First-principles data

* lead-doped R3m InGaZnO₄ with a dopant concentration of 3.1×10²¹ cm⁻³ (25% of the indium sites), crystal with Ga and Zn in separate layers, periodic array of neutral dopants, at the undoped r2SCAN lattice, site symmetry 3m: DFT-r2SCAN (remark: not checked against measurements) mean nearest-neighbor distance of Pb 2.295 Å, shortest nearest-neighbor distance of Pb 2.279 Å, longest nearest-neighbor distance of Pb 2.311 Å, displacement of Pb from the lattice site 0.07 Å, mean nearest-neighbor distance of the replaced atom in the undoped host 2.188 Å